Computed values

We ran PBE+U on BaNbMn<sub>4</sub>O<sub>8</sub> (P4/m) and found that its formation enthalpy is -2.12 eV atom⁻¹. We ran DFT (PBE) on SnNb<sub>3</sub>C<sub>2</sub>Ge<sub>2</sub> (P3m1) and found that its formation enthalpy is 0.39 eV atom⁻¹. We ran PBE+D3(BJ) on Re<sub>2</sub>WMoTe<sub>8</sub> (Pm) and found that its formation enthalpy is -0.09 eV atom⁻¹. We ran PET-OMat-S (machine-learned potential) on HfTaTe<sub>4</sub> (P2/m) (remark: doubtful: it includes the strain energy of another functional's geometry) and found that its formation enthalpy is -0.56 eV atom⁻¹. When As<sub>2</sub>Os<sub>2</sub>O<sub>7</sub> (Fd-3m) is calculated with DFT (PBEsol), the formation enthalpy is -0.93 eV atom⁻¹. When Fe<sub>2</sub>Pt<sub>2</sub>Co<sub>3</sub> (I4/mmm) is calculated with DFT (PBE), the formation enthalpy is -0.04 eV atom⁻¹. We ran rev-vdW-DF2 on SrCaTa<sub>2</sub>O<sub>6</sub> (Amm2) (remark: doubtful: it includes the strain energy of another functional's geometry) and found that its formation enthalpy is -3.02 eV atom⁻¹. We ran optB88-vdW on ScSbSTe<sub>2</sub> (R3m) and found that its formation enthalpy is -0.90 eV atom⁻¹. When Cu<sub>3</sub>Br<sub>2</sub>I (I4/mmm) is calculated with DFT (PBE) (remark: doubtful: it includes the strain energy of another functional's geometry), the formation enthalpy is -0.04 eV atom⁻¹. When CdBe<sub>4</sub>S<sub>5</sub> (R3m) is calculated with PET-OMAD-S (machine-learned potential), the formation enthalpy is -0.93 eV atom⁻¹. We ran DFT (PBE) on CaBi<sub>2</sub> (Cmcm) (remark: doubtful: it includes the strain energy of another functional's geometry) and found that its formation enthalpy is -0.53 eV atom⁻¹. When SnCP<sub>2</sub>H<sub>5</sub>I<sub>3</sub> (Amm2) is calculated with LAK (remark: doubtful: it includes the strain energy of another functional's geometry), the formation enthalpy is -0.06 eV atom⁻¹. We ran DFT (LDA) on Sn<sub>4</sub>C<sub>3</sub>Ge (P3m1) and found that its formation enthalpy is 0.84 eV atom⁻¹. When Tl<sub>2</sub>Te<sub>5</sub> (I4/m) is calculated with PET-MAD-S 1.6 (machine-learned potential), the formation enthalpy is -0.11 eV atom⁻¹. When As2TaNbO8 (Pm) is calculated with revTPSS (remark: doubtful: it includes the strain energy of another functional's geometry), the formation enthalpy is -1.82 eV atom⁻¹. When K2PbZnAs2 (P-6m2) is calculated with DFT (PBEsol), the formation enthalpy is -0.16 eV atom⁻¹. When chalcopyrite ZnSnAs<sub>2</sub> is calculated with DFT (r2SCAN), the formation enthalpy is -0.27 eV atom⁻¹. Measurements on ZnSnAs2 (I-42d) find a formation enthalpy of -58.6 kJ/mol, or -0.152 eV/atom. When FeSi (F-43m) is calculated with DFT (PBE) (remark: doubtful: it includes the strain energy of another functional's geometry), the formation enthalpy is 0.75 eV atom⁻¹. In the lab, FeSi (P213) shows a formation enthalpy of -76.9 kJ/mol (298 K). When LuPt2Si2 (I4/mmm) is calculated with r2SCAN+D3(BJ)-ATM (remark: doubtful: it includes the strain energy of another functional's geometry), the formation enthalpy is -1.04 eV atom⁻¹. We ran DFT (LDA) on CdTiO<sub>2</sub>S (P4/mmm) and found that its formation enthalpy is -2.11 eV atom⁻¹. When NaAgCl<sub>2</sub> (Amm2) is calculated with DFT (PBE) (remark: doubtful: it includes the strain energy of another functional's geometry), the formation enthalpy is -1.09 eV atom⁻¹. When ordered Mg<sub>0.75</sub>Zn<sub>0.25</sub>O (C2/c) is calculated with DFT (PBEsol), the formation enthalpy is -2.47 eV atom⁻¹. We ran DFT (PBE) on AuAg<sub>2</sub>Sb<sub>3</sub> (Fmm2) (remark: doubtful: it includes the strain energy of another functional's geometry) and found that its formation enthalpy is 0.17 eV atom⁻¹. When PtNi<sub>5</sub> (P2/m) is calculated with DFT (r2SCAN) (remark: doubtful: it includes the strain energy of another functional's geometry), the formation enthalpy is -0.02 eV atom⁻¹.